We ran MACE-MPA-0 (machine-learned potential) on substitutional antimony on the selenium site (site 2 of 3) in trigonal ordered GeS$_{1.4}$Se$_{0.6}$ (P3m1) (1 in 12) (remark: doubtful: it includes the strain energy of another functional's geometry) and found that its energy of substitution is 0.35 eV.
We ran r2SCAN+rVV10 on substitutional gallium on the silicon site in tetragonal ThRh$_{2}$Si$_{2}$ (I4/mmm) (1 in 10) and found that its energy of substitution is 0.60 eV.
When substitutional nitrogen on the oxygen site (site 1 of 4) in monoclinic ordered Ge$_{0.5}$Si$_{0.5}$O$_{2}$ (P2$_{1}$) (1 in 16) is calculated with MACE-MPA-0+D3(BJ) (machine-learned potential), the energy of substitution is 4.83 eV.
When N substituting for O (next to 3 Cu and 1 Zn) in CuZnO2 (P3m1) (1 in 18) is calculated with SevenNet-0 (machine-learned potential), the energy of substitution is 2.78 eV.